Simulation summary

Formula & Symmetry & Case & Theory & Remark & Result \\
\hline
ordered Mg0.5Zn0.5S & #156 & (10-12) face, top layer half a plane of Mg, then S, from the bulk band edges & DFT (r2SCAN) & - & ionization energy 6.8 eV \\
rock-salt HgTe & Fm-3m & (110) surface, ending in HgTe over HgTe & r2SCAN+rVV10 & - & tensile surface stress averaged over directions 0.6 N/m \\
La6MoO12 & #148 & (21-31) face, top layer O, then O and 2 O, from the bulk band edges & hybrid DFT (HSE06) & - & ionization energy 6.4 eV \\
Ir0.746Au0.254 & #225 & chemically disordered alloy & DFT (r2SCAN) & - & mixing energy 272.8 meV/atom; interaction parameter 1.440 eV per shared site; density 21.44 g/cm³; volume above Vegard's law -0.2 % \\
BaSn2S4 & Pnma & (101) surface, ending in half a plane of Sn over 2 S & r2SCAN+rVV10 & - & tensile surface stress averaged over directions 0.2 N/m \\
Mg3Ta2O8 & #64 & neutral missing O atom, site 16g at 0.24 0.12 0.49, O-rich & DFT (r2SCAN) & - & defect formation energy 6.3 eV \\
RbAuBr4 & #14 & F substitutional on Br, site 4e at 0.11 0.01 0.38 & DD-RSH-CAM & - & transition level above valence band (+1/0) 0.84 eV; transition level below conduction band (+1/0) 2.58 eV \\
RuSiGe (62.5% Ge) & #198 & chemically disordered alloy & hybrid DFT (HSE06) & - & theoretical least direct gap 0.76 eV; theoretical gap bowing 0.13 eV \\
ZrSe3 & #11 & H interstitial & hybrid DFT (HSE06) & further charges may be stable & transition level above valence band (+1/-1) 0.99 eV; transition level below conduction band (+1/-1) 0.05 eV \\
Y2MnCrO6 & #14 & (111) face, top layer O, then 3 O, from the bulk band edges & hybrid DFT (HSE06) & - & electron affinity 3.8 eV \\
AlN & - & defect pair of a missing N atom and a Ga substitutional on Al & hybrid DFT (HSE06) & - & transition level above valence band (+3/+2) 0.83 eV; transition level below conduction band (+3/+2) 4.77 eV; transition level above valence band (+2/+1) 0.84 eV; transition level below conduction band (+2/+1) 4.76 eV; transition level above valence band (+1/0) 4.06 eV; transition level below conduction band (+1/0) 1.53 eV \\
monoclinic Sc2O3 & - & missing Sc atom, site 4i at 0.19 0 0.14, in the growth that favours it most & r2SCAN with HSE06 band edges & further charges may be stable & formation energy with Fermi level at valence band top (charge -3) 8.86 eV \\
β-Ga2O3 & C2/m & Zr on Ga's site next to interstitial H & DFT (r2SCAN) & - & transition level above valence band (+2/0) 2.86 eV \\
AgBiFe2O6(O2) & #1 & (111) face, top layer half a plane of O, then O, from the bulk band edges & DFT (r2SCAN) & - & ionization energy 6.3 eV \\
Bi3In5S12 & C2/m & Mn on In's site, site 4i at 0.4 0 0.01 & hybrid DFT (HSE06) & - & transition level above valence band (+5/+4) 0.46 eV; transition level below conduction band (+5/+4) 1.63 eV; transition level above valence band (+4/+3) 0.57 eV; transition level below conduction band (+4/+3) 1.53 eV \\
LiNbO3-type MgSnO3 & - & neutral missing O atom, O-rich & DFT (r2SCAN) & - & defect formation energy 4.8 eV \\
MoN2 & #194 & S substitutional on N & r2SCAN with HSE06 band edges & - & transition level above valence band (+1/0) 1.52 eV; transition level below conduction band (+1/0) 0.05 eV \\
Cs2WS4 & #62 & (100) face, top layer CsS, then CsS2 & r2SCAN+rVV10 & - & outer atoms move out from slab middle (S) -0.02 Å; outer atoms move out from slab middle (Cs) -0.11 Å \\
HfI4 & #15 & Al substitutional on Hf & r2SCAN+rVV10 with HSE06 band edges & - & zero phonon line (electron capture at charge 0) 1.99 eV; relaxation energy (electron capture at charge 0) 0.84 eV; mean phonon energy (electron capture at charge 0) 18 meV; lower bound on the Huang Rhys factor (electron capture at charge 0) 47.9; classical barrier to nonradiative capture (electron capture at charge 0) 0.39 eV; emission peak if radiative (electron capture at charge 0) 1.14 eV \\
Cu2Ga2Te3S & C2 & (110) surface, ending in Cu over Te, from the bulk band edges & hybrid DFT (HSE06) & - & ionization energy 5.3 eV \\
CdAl4O7 & C2/c & (110) surface, ending in O over Al, from the bulk band edges & DFT (r2SCAN) & - & electron affinity 3.2 eV \\
YMn6Ge6 & #191 & (10-11) face, top layer half a plane of Y, then Ge & DFT (r2SCAN) & - & outer atoms move out from slab middle (Y) 0.01 Å \\
Ba6SnNb4O18 & R-3m & F on O's site, site 18h at 0.16 0.84 0.53 & r2SCAN with HSE06 band edges & further charges may be stable & unpaired electrons (charge +1) 0.00; unpaired electrons (charge 0) 1 \\
PtGeSe & Pca21 & As on Se's site & r2SCAN with HSE06 band edges & - & transition level above valence band (0/-1) 0.01 eV; transition level below conduction band (0/-1) 0.85 eV \\